First-principles data

Crystal & Space group & Functional & Remark & Maximum zone-center phonon frequency (no LO-TO splitting) [cm⁻¹] \\
\hline
Hf1 O1 S1 Ti1 & No. 186 & HSE06 & without LO-TO splitting & 412 \\